DFT results

Formula & Symmetry & Functional & K$_0$ [GPa] \\
\hline
LiK$_2$BiBr$_6$ & R3 & r2SCAN & 17 \\